Computed values

crystal; symmetry; functional; remark; total magnetic moment per atom [μB/atom]
Mn3RhN; No. 115; GGA-PBE; -; 0.0
MnTiI4; No. 164; r²SCAN+U+rVV10; -; 0.0
CsLi2TaS4; Ama2; r²SCAN+rVV10; -; 0.0
MgIn2Se4; No. 166; HSE; -; 0.0
KNaNb2O6; R3; r²SCANh; -; 0.0
LaVO3; R-3c; GGA-PBEsol; -; 0.0
Ni5P; P4/mcc; GGA-PBE; -; 0.0
Mg4Fe3O8; No. 71; r²SCAN+U; -; 0.4
BaCoO3; No. 166; r²SCAN; -; 0.4
CoFe2Se4; No. 82; r²SCAN; -; 0.4
LiYCu2P2; No. 164; r²SCAN; -; 0.0
TaON; P213; r²SCAN; -; 0.0
ThCl4; No. 141; GGA-PBE; -; 0.0
Mn3Cl5F; No. 2; r²SCAN+U+rVV10; -; 1.1
LaMnC2; No. 26; r²SCAN; -; 0.6
Y2Pt3Zn; No. 26; r²SCAN; -; 0.0
Hg2Pt3O8; C2/m; r²SCAN; -; 0.0
LaOs2Si2; No. 139; r²SCAN; -; 0.0
Na3Co5F16; No. 2; r²SCAN+U; -; 0.5
K2BaSnSe4; No. 121; r²SCAN; -; 0.0
KNa2Cu3P2; No. 166; HSEsol; -; 0.0
La2Mn2I; P63/mmc; r²SCAN; -; 0.0
KIrS2; No. 194; r²SCAN+rVV10; -; 0.0
Ta3Pd2Si3; No. 63; GGA-PBE; -; 0.0
CsCuHgS2; No. 67; r²SCAN+rVV10; -; 0.0
Na2Fe3As4; No. 72; r²SCAN; the magnetic order is undecided; 0.4
Rb2KInF6; No. 15; r²SCAN; -; 0.0
MnFe3SbAs; No. 99; r²SCAN; -; 0.0
Cs2Ba3GeCl4; Immm; HSEsol; -; 0.0
Rb2GeTeO6; No. 163; r²SCAN+rVV10; -; 0.0
Li2CeF6; No. 162; r²SCAN; -; 0.0
Li4MnOCl4; Cm; r²SCAN; -; 0.0